DFT results

Within r2SCAN+rVV10, the reaction [C6H5O3P]H* + HfCl4 → [C6H5O3P]HfCl3* + HCl at a full inhibitor layer of phenylphosphonic acid (bound by PhPO3H2 + OH* → PC6H6O3* + H2O; 3.4 per nm²), less one molecule per cell, on a-SiO₂ slab with 4.1 surface OH per nm² (1.45 nm² cell) (remark: not checked against measurements; one patch of a glass that a learned potential made; the slab has a lower form) is found to have a ΔE_rxn (separated reactants → separated products) of -1.12 eV.
The reaction Si-H* + MoCl5 → Si-Cl* + MoHCl4 at a full inhibitor layer of (dimethylamino)trimethylsilane (bound by SiMe3(NMe2) + H* → SiC3H9* + C2H7N; 3.4 per nm²), less one molecule per cell, on Si(100)-2×1 fully covered by H–Si–Si–OH dimers with the same orientation along the row (1.18 nm² cell) was studied in rev-vdW-DF2//r2SCAN+rVV10 (remark: not checked against measurements), where its adsorbed-product state energy with respect to the isolated reactants equals -0.68 eV and its ΔE_rxn (separated reactants → separated products) equals -0.17 eV.